DFT results

With AM05, we obtain for gallium incorporated on the boron sublattice (GaB) (site 3 of 4) in FeCo2NiB4 [Pm, No. 6] (1 in 16) a density of states within about 0.4 eV of the Fermi level of 0.441 states/eV per atom.

Calculations on P substituting for Se in Cu3AsSe4 [P-43m] (1 in 16) with PBEsol yield a density of states within about 0.4 eV of the Fermi level of 0.474 states/eV per atom.